With ωB97M-V/SMD//B3LYP-D4 with no outer waters, we obtain for [In(H2NSO3)(H2O)5]²⁺(aq) (octahedral, singlet, ligand bound by 1 amide N; ligand, in any protonation state: sulfamate) an intrinsic atomic orbital charge on In of 1.71 e, an intrinsic atomic orbital charge on the H2NSO3 ligand of -0.60 e, a mean intrinsic atomic orbital charge per water ligand of 0.18 e and an intrinsic atomic orbital charge on the most positive H of 0.450 e.
With ωB97M-V/SMD//B3LYP-D4 with no outer waters, we obtain for [In(HO2)(H2O)5]²⁺(aq) (octahedral, singlet, ligand bound by 1 O, protonated at O; ligand, in any protonation state: peroxide) an intrinsic atomic orbital charge on In of 1.70 e, an intrinsic atomic orbital charge on the HO2 ligand of -0.59 e, a mean intrinsic atomic orbital charge per water ligand of 0.18 e and an intrinsic atomic orbital charge on the most positive H of 0.448 e.
With ωB97M-V/SMD//B3LYP-D4 with no outer waters, we obtain for the monocation [In(C3H2O4)(H2O)4]⁺ in water solution (octahedral, singlet, ligand bound by 2 carboxyl O; ligand, in any protonation state: malonate) an intrinsic atomic orbital charge on In of 1.67 e, an intrinsic atomic orbital charge on the malonate ligand of -1.41 e, a mean intrinsic atomic orbital charge per water ligand of 0.19 e and an intrinsic atomic orbital charge on the most positive H of 0.446 e.
With ωB97M-V/SMD//B3LYP-D4 with no outer waters, we obtain for [In(C6H4NO2)(H2O)4]²⁺(aq) (octahedral, singlet, ligand bound by 1 carboxyl O and 1 ring N; ligand, in any protonation state: picolinate) an intrinsic atomic orbital charge on In of 1.68 e, an intrinsic atomic orbital charge on the picolinate ligand of -0.45 e, a mean intrinsic atomic orbital charge per water ligand of 0.19 e and an intrinsic atomic orbital charge on the most positive H of 0.450 e.
With ωB97M-V/SMD//B3LYP-D4 with no outer waters, we obtain for aqueous [In(NO3)3(H2O)3] (octahedral, singlet, ligand bound by 3 O; ligand, in any protonation state: nitrate) an intrinsic atomic orbital charge on In of 1.62 e, a mean intrinsic atomic orbital charge per NO3 ligand of -0.71 e, a mean intrinsic atomic orbital charge per water ligand of 0.16 e and an intrinsic atomic orbital charge on the most positive H of 0.448 e.
Calculations on [In(CH3N5)(OH)(H2O)4]²⁺(aq) (octahedral, singlet, ligand bound by 1 ring N, protonated at ring N; ligand, in any protonation state: 5-aminotetrazolate) with ωB97M-V/SMD//B3LYP-D4 with no outer waters yield an intrinsic atomic orbital charge on In of 1.64 e, an intrinsic atomic orbital charge on the 5-aminotetrazolate ligand of 0.25 e, a mean intrinsic atomic orbital charge per water ligand of 0.17 e, an intrinsic atomic orbital charge on the hydroxide ligand of -0.58 e and an intrinsic atomic orbital charge on the most positive H of 0.443 e.
With ωB97M-V/SMD//B3LYP-D4 with no outer waters, we obtain for [In(C9H6NO)(H2O)4]²⁺(aq) (octahedral, singlet, ligand bound by 1 phenolic O and 1 ring N; ligand, in any protonation state: 8-hydroxyquinolinate) (remark: a structure keeps a stray imaginary mode) an intrinsic atomic orbital charge on In of 1.66 e, an intrinsic atomic orbital charge on the 8-hydroxyquinolinate ligand of -0.40 e, a mean intrinsic atomic orbital charge per water ligand of 0.19 e and an intrinsic atomic orbital charge on the most positive H of 0.447 e.
Calculations on the monocation [In(C4H5O4)(OH)(H2O)4]⁺ in water solution (octahedral, singlet, ligand bound by 1 carboxyl O, protonated at carboxyl O; ligand, in any protonation state: succinate) with ωB97M-V/SMD//B3LYP-D4 with no outer waters yield an intrinsic atomic orbital charge on In of 1.64 e, an intrinsic atomic orbital charge on the succinate ligand of -0.72 e, an intrinsic atomic orbital charge on the hydroxide ligand of -0.51 e, a mean intrinsic atomic orbital charge per water ligand of 0.15 e and an intrinsic atomic orbital charge on the most positive H of 0.443 e.
Calculations on aqueous [In(C3H3NS)(H2O)5]³⁺ (octahedral, singlet, ligand bound by 1 ring N; ligand, in any protonation state: thiazole) with ωB97M-V/SMD//B3LYP-D4 with no outer waters yield an intrinsic atomic orbital charge on In of 1.71 e, an intrinsic atomic orbital charge on the thiazole ligand of 0.31 e, a mean intrinsic atomic orbital charge per water ligand of 0.20 e and an intrinsic atomic orbital charge on the most positive H of 0.449 e.
With ωB97M-V/SMD//B3LYP-D4 with no outer waters, we obtain for [In(H2PO2)(H2O)5]²⁺(aq) (octahedral, singlet, ligand bound by 1 O; ligand, in any protonation state: hypophosphite) an intrinsic atomic orbital charge on In of 1.70 e, an intrinsic atomic orbital charge on the H2PO2 ligand of -0.57 e, a mean intrinsic atomic orbital charge per water ligand of 0.17 e and an intrinsic atomic orbital charge on the most positive H of 0.448 e.
Calculations on the neutral complex [In(C2O4)(OH)(H2O)3] in water (octahedral, singlet, ligand bound by 2 carboxyl O; ligand, in any protonation state: oxalate) with ωB97M-V/SMD//B3LYP-D4 with no outer waters yield an intrinsic atomic orbital charge on In of 1.63 e, an intrinsic atomic orbital charge on the oxalate ligand of -1.51 e, an intrinsic atomic orbital charge on the hydroxide ligand of -0.61 e, a mean intrinsic atomic orbital charge per water ligand of 0.16 e and an intrinsic atomic orbital charge on the most positive H of 0.440 e.